When a (1 1 0)-oriented CrNi$_5$ surface (P4/mmm, No. 123) (6.9 Å thick layer) is calculated with MACE-MPA-0 (machine-learned potential), the surface energy is 2.85 J/m2.
When a (11$\bar{2}$0)-oriented RuPtAl$_4$ surface (R$\bar{3}$m, No. 166) (6.2 Å thick layer) is calculated with r2SCAN meta-GGA, the mean distance to the nearest neighbour is 2.471 Å, the distance between the film's outermost nuclei is 4.296 Å and the shortest distance between two atoms is 2.446 Å.